DFT results

crystal; symmetry; case; method; remark; ΔE relative to the FM-initialized calculation [meV per Fe atom]
tetragonal FeYAsS; P4/nmm; spins alternating (100) planes; PW91; doubtful: it includes the strain energy of another functional's geometry; 7.00